{"compound": "BaO2 (barium peroxide)", "space_group": "Cmcm", "method": "DD-r²SCANH", "calculated VBM–CBM gap [eV]": 5.7}
{"compound": "Rb2Cd2F4BrCl", "space_group": "I4mm", "system": "at a pressure of 0.5 GPa", "method": "PBE0", "calculated VBM–CBM gap [eV]": 5.4}
{"compound": "ordered Ba0.5Ca0.5InAs0.5P0.5", "space_group": "C2/m", "method": "HSE06 hybrid DFT", "calculated VBM–CBM gap [eV]": 0.7}
{"compound": "PbHgSSe", "space_group": "P3m1", "method": "HSEsol", "calculated VBM–CBM gap [eV]": 1.4}